Simulation summary

Within r2SCAN-D4//ωB97X-D3(BJ), the gas-phase ion-pair formation e⁻ + HfEt(NMe2) → HfEt⁺ (rearranged) + NMe2⁻ + e⁻ (remark: not checked against measurements; the spin-orbit correction may lower a closed shell slightly too much) is found to have a thermochemical threshold energy at 0 K of 9.64 eV. gas-phase negative ion formation via e⁻ + CrOBr3 → CrOBr2 + Br⁻ was studied in PBE0-D3(BJ)//ωB97X-D3(BJ) (remark: not checked against measurements), where its thermochemical threshold energy at 0 K equals -1.63 eV.